OFR2 predicts that BiPO4 (Cmcm, No. 63) has a ΔHf of -1.9 eV atom⁻¹. In the lab, BiPO4 (monoclinic, P21/c) shows a formation enthalpy of -1173 kJ/mol, or -2.026 eV/atom.